With DFT-HSE06, we obtain for monoclinic Ca2FeNbO6 (space group C2/c) a mean AM spin splitting at the HSE06 level of 0.119 eV.
Calculations on tetragonal BaMn2N2 (space group I4/mmm) with DFT-r2SCAN yield a density ρ of 6.28 g cm⁻³ and a cohesive energy per atom of 4.28 eV per atom.
Calculations on the (100) surface plane of cubic Zn2RhIr3S8 (space group P-43m) with DFT-r2SCAN yield an ionisation energy of 4.93 eV.
Calculations on KGa3Te8Cl12 (space group R32) with DFT-r2SCAN yield a r2SCAN electronic dielectric constant of 4.01.
Calculations on Co3Ru (space group P63/mmc) with DFT-r2SCAN yield a ΔEf of 0.17 eV per atom.
With DFT-r2SCAN, we obtain for the (001) surface of Ta2TcC2 (space group P4/nmm) a specific surface energy of 1.85 J/m^2.
With r²SCAN+rVV10, we obtain for In2SnO4 (space group P21/c) a calculated energy gap of 0.64 eV.
Calculations on rhombohedral NaBO2 (space group R-3c) with DFT-r2SCAN yield a modulus of rigidity of 23 GPa and a tensile modulus of 60 GPa.
With DD-r²SCANH, we obtain for bridgmanite (MgSiO3) a smallest vertical gap relative to the band gap Eg, both from DD-r2SCANH of 0.07 eV.
Calculations on trigonal Li2CoNi6Ga3 (space group P-3m1) (double counting: fixed, bands: r2scan, kelvin: 600) with r²SCAN+DMFT at 600 K with a fixed double counting, paramagnetic yield a gap in the paramagnetic DMFT spectral function of 0.0 eV, a maximum persistent local moment μ_loc (one Cartesian component, paramagnetic DMFT) of 1.03 Bohr magnetons and a maximum DMFT instantaneous local moment √⟨m_z²⟩ of 1.63 Bohr magnetons.
With r²SCAN+rVV10, we obtain for hexagonal YCu3Sb3 (space group P63/m) a formation energy with respect to competing phases of 55 meV atom⁻¹ and a density of states at the Fermi energy of 0.26 per eV per atom.
With a study of an altermagnet's splitting in HSE06 (with r²SCAN+U's k-mesh correction), we obtain for orthorhombic Cu2As2O7 (space group Fdd2) (remark: from a coarse k-mesh) a mean AM spin splitting at the HSE06 level of 0.017 eV.
Calculations on monoclinic AlTiSe3 (space group P21/m) with r²SCAN+rVV10 (remark: the magnetic order is undecided) yield a magnetic moment of 0.09 μB/atom.
Calculations on rhombohedral Fe7RuO12 (space group R3) with r²SCAN+U yield a ΔEf of -1.59 eV per atom.
With r²SCAN+rVV10, we obtain for tetragonal Sb2SiS5 (space group I4mm) a volume of 25.3 A^3/atom.
Calculations on ReCo2Ir (space group Cmcm) with DFT-r2SCAN yield a density ρ of 16.61 g cm⁻³, a formation energy with respect to competing phases of 152 meV atom⁻¹, a cohesive energy per atom of 6.04 eV per atom and a density of states at the Fermi energy of 0.76 per eV per atom.